Calculated properties

vdW-DF-cx run on Sr2Cu3O5 (Cmmm) finished: magnetization M = 0.00 μ_B/atom
r²SCAN run on GaPtSi (F4̄3m) finished: magnetization M = 0.00 μ_B/atom